Simulation summary

[ωB97X-D3(BJ)] gaseous RuI2(CO)4, name: tetracarbonyldiiodoruthenium: largest C–Ru–I bond angle = 177 °, I–Ru–I angle = 92 °